First-principles data

loss of O⁻ from TeOCl$_2$ on gas-phase electron attachment to leave neutral TeCl$_2$ by CCSD(T)//ωB97X-D3(BJ) (remark: not checked against measurements) → reaction threshold energy from thermochemistry at 0 K 2.38 eV
non-crystalline In–Ga–Zn oxide with [In]:[Ga]:[Zn] = 1:3:6, Zn atom (bonded to 5 O at 1.93 to 2.39 Å), defect-free, melt-quenched sample 1 by HSE06 on r2SCAN geometries (remark: such values missed their lab check; a learned potential made the glass) → ⁶⁷Zn quadrupolar coupling constant C_Q 23.1 MHz
(111)-oriented TiN terminated by a full monolayer of fluorine instead of the next plane of nitrogen, reaction F* + aniline → NHPh* + HF, supercell area of 0.93 nm² by rev-vdW-DF2//r2SCAN+rVV10 (remark: not checked against measurements) → energy of the adsorbed products relative to the separated reactants 1.00 eV, reaction energy between isolated reactants and isolated products 1.22 eV, ΔE$_{des}$ (gaseous product) 0.22 eV
amorphous InGaZnO$_4$, O atom (bonded to 1 In, 2 Ga and 1 Zn; 3.75 Å from the defect) at an O vacancy (charge +2; the missing O was bonded to 1 In, 1 Ga and 1 Zn; nearest metals In at 2.1 Å, Zn at 2.2 Å, Ga at 2.4 Å, Zn at 2.9 Å and Zn at 3.0 Å) by r2SCAN (remark: such values missed their lab check; a learned potential made the glass) → ¹⁷O quadrupole coupling C_Q (eQV_zz/h) -4.35 MHz, quadrupolar asymmetry 0.31
monoclinic HfO2 (P21/c), C on O's site next to interstitial H, on the O site with 4 Hf neighbours at a mean 2.20 Å, net spin 1 μB at charge -2 and 0 μB at charge -3 by HISS (remark: one charge is never the lowest (negative U); the pair isn't bound at some charges; this method missed its lab check) → (-2/-3) thermodynamic transition level above the valence band edge 3.86 eV, (-2/-3) thermodynamic transition level below the conduction band edge 2.71 eV
reaction Rh(CH$_2$CHCH$_2$)$_3$* + H* → Rh(CH$_2$CHCH$_2$)$_2$* + CH$_3$CHCH$_2$* on the Rh(111) surface by optB88-vdW//rev-vdW-DF2 (remark: the same calculation in rev-vdW-DF2 missed its lab check; only an estimate, as no saddle converged) → transition-state energy relative to the separately adsorbed reactants 0.47 eV
SiHMe3 adsorbed on a free monolayer of MoS2, with one top S in 16 missing, non-dissociative adsorption, θ = 0.72 nm⁻² by RPBE-D3//r2SCAN+rVV10 (remark: not checked against measurements) → adsorption energy E$_{ads}$ (negative = exothermic) -0.48 eV
a-SiO$_2$ with OH:Si = 1:6 (Si$_{36}$O$_{75}$H$_6$ cell), one Ar atom by transition-state theory on r2SCAN+rVV10 (remark: not checked against measurements; the glass is a bond-switching model; uncertain by an order of magnitude or more; a real film may be far more permeable) → log10 P (P in mol m⁻¹ s⁻¹ Pa⁻¹, dilute gas, 25 °C, median of 5 cells) -29.5, log10 P (P in mol m⁻¹ s⁻¹ Pa⁻¹, dilute gas, 200 °C, median of 5 cells) -23.8, log10 P (P in mol m⁻¹ s⁻¹ Pa⁻¹, dilute gas, 400 °C, median of 5 cells) -20.9
reaction cyclo[C(CH3)CH2CH2CHCH]* → MeCpH* + H* on Ir(111), MeCpH: 1-methylcyclopentadiene by rev-vdW-DF2 (remark: not checked against measurements) → reaction energy relative to isolated adsorbed species, without coadsorbate interactions -0.55 eV
reactant complex of the gas-phase insertion Co(tmeda)Cl2 + SiCl2 → Co(SiCl3)(tmeda)Cl, quartet; tmeda: tetramethylethylenediamine by ωB97X-D3(BJ) → d(Co–Cl) for the bond broken by the reaction 2.55 Å, Mayer bond order of the Co–Cl bond broken in the reaction 0.32, Co-Si bond distance (bond that forms during the reaction) 3.08 Å, cobalt-silicon bond order from Mayer analysis for the bond that the reaction forms 0.04, Si-Cl bond distance (bond that forms during the reaction) 2.21 Å, silicon-chlorine bond order from Mayer analysis for the bond that the reaction forms 0.88
α-cristobalite SiO$_2$(101) with OSiMe3 and OH coverages of 2.4 and 2.4 nm⁻², intact adsorbed AlMe2(OiPr), at a coverage of 0.61/nm² by r2SCAN on r2SCAN+rVV10 geometries (remark: one of several forms of this termination) → E$_{vac}$(with adsorbate) − E$_{vac}$(without adsorbate) 0.38 eV
zincite (ZnO), Ir-for-Zn substitution, charge +3, atom: Zn with 3 O at 1.90 Å, 5.3 Å from the defect by HSE06 ΔSCF on r2SCAN geometries (remark: such values missed their lab check, which had only other elements) → Zn 2p core-level shift (CLS) referenced to the ideal bulk crystal 1.72 eV
gas-phase reaction cyclo[CH2CH2CH2CH2CH2CH2] → cyclo[CH2CH2CH2CH2CH2CH] + H by a collision-limit estimate on ωB97M(2)//PBE0-D3(BJ) with Lindemann falloff (remark: not checked against measurements) → upper-limit log10 k (k in s⁻¹) at 300 °C with 100 Pa of N$_2$ as bath gas -19.8
Si$_2$N$_2$O (Cmc2$_1$), complex of a F-for-O substitution and an O-on-N antisite defect, lowest-energy structure taken separately for each charge by DD-r2SCAN (remark: the pair may not be bound; not checked against measurements) → algebraically smallest eigenvalue of P$_{ij}$, the elastic dipole tensor, in the +2 charge state with E$_F$ at the valence-band edge (positive if the crystal expands) -11.0 eV, intermediate principal double-force moment of the defect (elastic dipole, positive = expansive), charge +2, Fermi level at the top of the valence band -5.0 eV, highest principal component of the elastic dipole tensor, P$_{max}$ (charge state +2, Fermi level at the valence band maximum, positive for expansion of the host) -1.6 eV
amorphous In-Ga-Zn oxide (In:Ga:Zn = 2:1:1), In atom (bonded to 5 O at 2.05 to 2.23 Å), defect-free, quenched sample 1 by r2SCAN with semicore states (remark: such values missed their lab check, which had only other elements; a learned potential made the glass) → ¹¹⁵In quadrupole coupling C_Q (eQV_zz/h) -270 MHz
m-HfO$_2$(001)/a-SiO$_2$ heterostructure, O atom (bonded to 1 Si at 1.71 Å and 2 Hf at 2.10 to 2.12 Å; 2.1 Å from the defect's centre; 0.5 Å into the monoclinic HfO2 from the interface) at an O vacancy (charge +2; 2.6 Å into the monoclinic HfO2 from the interface) in a stack by HSE06 ΔSCF (remark: atoms' shifts narrowly missed their lab check; one small model of the interface) → O 1s BE shift vs. the same atom without the defect 1.40 eV
4H-SiC (P6$_3$mc), Rh interstitial, spin-polarized, total moment 1 μB at charge state 0 and 0 μB at charge state -1 by DD-r2SCAN (remark: the carrier changes its orbital on the way; such barriers missed their lab check, and real ones can be far lower) → Marcus barrier height for hole trapping at the defect with charge -1 0.46 eV
amorphous WO3 with 4.1 OH per nm² (a model of tungsten's native oxide), HfCl4 adsorbed on a full inhibitor layer of bis(dimethylamino)dimethylsilane (bound by SiMe2(NMe2)2 + 2 H* → SiC4H13N* + C2H7N; 2.0 per nm²), 1.46 nm² cell, gas at 10 Pa by transition-state theory on rev-vdW-DF2//r2SCAN+rVV10 (remark: not checked against measurements; one patch of a glass that a learned potential made; other bonds change too; with estimated vibrations) → log10 of the equilibrium fractional coverage by the intact molecule at 250 °C, ignoring reactions -3.1
silicon dangling bond with two Si neighbors and one O neighbor, near the interface of a Hf$_{0.5}$Zr$_{0.5}$O$_2$/SiO$_2$ bilayer on Si(001), 0.6 Å into the Si from interface 1, the upper (001) face of Si against SiO2, Fermi level at the VBM of Si, against H2 molecules by HSE06 (remark: one site in one model; not checked against measurements) → E^f (q = +1), H-passivated site as reference 0.84 eV, E^f (q = 0), H-passivated site as reference 1.25 eV, E^f (q = -1), H-passivated site as reference 2.61 eV
nitrided SiO2 on Si(110), O atom (bonded to 2 Si at 1.62 to 1.66 Å with an angle of 145°; 3.4 Å from the defect's centre; 0.5 Å into the amorphous SiO2 from the interface) at a Si dangling bond (backed by three Si, a centre of the Pb family) (charge 0; spin moment 1 μB; 1.0 Å into the Si from the interface) in a stack by r2SCAN ΔSCF on HSE06 geometries (remark: atoms' shifts narrowly missed their lab check; one small model of the interface; the mean of any spin-split line) → O 1s BE shift vs. the same atom without the defect 0.00 eV
amorphous Al$_2$O$_3$ surface with an OH density of 7.2 nm⁻², reaction O-H* + Hf(NMe2)4 → O-Hf(NMe2)3* + HNMe2 (Hf(NMe2)4 = tetrakis(dimethylamido)hafnium) at a full inhibitor layer of acetylacetone (enol) (bound by Hacac + OH* → C5H7O2* + H2O; 3.6 per nm²), less one molecule per cell,, supercell area of 1.11 nm² by r2SCAN+rVV10 (remark: not checked against measurements; one patch of a glass that a learned potential made; the separated products may be too high; the slab has a lower form) → reaction energy between isolated reactants and isolated products -0.43 eV
gas-phase reaction ScMe3 → ScMe2 + Me by r2SCAN-D4//PBE0-D3(BJ) (remark: not checked against measurements) → ΔH$_{diss}$(298 K) of the bond 261.5 kJ/mol
aqueous speciation reaction [Cu(C$_2$H$_6$O$_7$P$_2$)(H$_2$O)$_3$] + H$_2$O = [Cu(C$_2$H$_5$O$_7$P$_2$)(H$_2$O)$_4$]^- + H^+, ligand, in any protonation state: 1-hydroxyethane-1,1-diphosphonate by ωB97M-V/SMD//B3LYP-D4 with no outer waters and a literature proton hydration energy (remark: this method missed its lab check; the method's mean absolute error on like measurements is 4.1 log units) → −log₁₀ K$_a$ (T = 25 °C) 7.6, ΔG°_rxn(25 °C) 43.3 kJ/mol
amorphous In-Ga-Zn oxide (In:Ga:Zn = 2:1:2), In atom (bonded to 5 O at 2.07 to 2.26 Å), defect-free, quenched sample 2 by r2SCAN (remark: such values missed their lab check, which had only other elements; a learned potential made the glass) → ¹¹⁵In quadrupole coupling C_Q (eQV_zz/h) -224 MHz, quadrupolar asymmetry 0.23
gaseous CF3, name: trifluoromethyl radical by PBE0-D3(BJ)//ωB97X-D3(BJ) (remark: this method's mean absolute error is over its lab check's limit) → adiabatic EA 1.50 eV
reaction Ni(NO)* → Ni* + NO* on Ni-terminated δ-Ni2Si(100) (axes b < a < c) by harmonic transition-state theory on RPBE//rev-vdW-DF2 (remark: an earlier saddle may be higher) → log10 of the forward rate coefficient in s⁻¹ at 200 °C 6.5, log10 of the forward rate coefficient in s⁻¹ at 300 °C 7.5, log10 of the forward rate coefficient in s⁻¹ at 400 °C 8.1, log10 of the backward rate constant in site⁻¹ s⁻¹ at 300 °C and unit coverages 8.3
ferroelectric LiTaO3 (R3c), F on O's site by HSE06 → minimum F–Li interatomic distance in charge state +1 2.08 Å, F dopant offset from the lattice site at q = +1 0.08 Å, minimum F–Li interatomic distance in charge state 0 2.03 Å, F dopant offset from the lattice site at q = 0 0.10 Å
amorphous In-Ga-Zn oxide (In:Ga:Zn = 3:1:2), In atom (bonded to 6 O at 2.09 to 2.63 Å), defect-free, quenched sample 4 by LAK on r2SCAN geometries (remark: such values missed their lab check, which had only other elements; a learned potential made the glass) → ¹¹⁵In quadrupole coupling C_Q (eQV_zz/h) 293 MHz
amorphous Ga$_2$O$_3$, O atom (bonded to 3 Ga; 2.46 Å from the defect) at interstitial H (charge +1; as a hydroxyl; nearest metals Ga at 2.3 Å, Ga at 2.4 Å, Ga at 2.4 Å, Ga at 2.8 Å and Ga at 3.0 Å) by LAK on r2SCAN geometries (remark: such values missed their lab check; a learned potential made the glass) → ¹⁷O quadrupole coupling C_Q (eQV_zz/h) 5.38 MHz
clean C54-TiSi$_2$(001), Si atom (in Cl2Si2; bonded to Cl and Si, and to 2 Si and 2 Ti of the surface; one of 2 alike) of reacted Si2Cl6 (split into Cl2Si2 (on Si and Ti), 3 × Cl (on Ti) and Cl (on Si and Ti)), at a coverage of 0.64/nm² by RPBE ΔSCF on r2SCAN+rVV10 geometries (remark: not checked against measurements; the thin slab distorts; the surface is metastable, as it has a lower form; other products may be lower) → Si 2p3/2 core-electron binding energy shift (ΔCEBE) from Si attached to 3 Cl and another Si in an isolated Si$_2$Cl$_6$ molecule, with the adsorbate-free slab's work function added -5.48 eV
gas-phase dissociation Ge(OH)(OiPr)⁻ → Ge(OiPr)⁻ + OH by ωB97M-V//ωB97X-D3(BJ) (remark: not checked against measurements) → reaction energy for dissociation at 0 K 4.02 eV
interstitial H near the interface of Al2O3 on As-terminated In0.5Ga0.5As(001), 0.3 Å into the amorphous Al2O3 from interface 2, the lower As-terminated (001) face of In0.5Ga0.5As against Al2O3, bonded to 1 O at charge +1, bonded to 2 Al at charge -1, Fermi level at the VBM of In0.5Ga0.5As, against H2 molecules by HISS (remark: one site in one model; includes a wider rearrangement of the stack; not checked against measurements) → ΔH$_f$ (q = +1) -0.14 eV